DFT results

Crystal & Symmetry & Method & Magnetization M [μB per atom] \\
\hline
CaRuO$_3$ & Cmcm & r²SCAN & 0.0 \\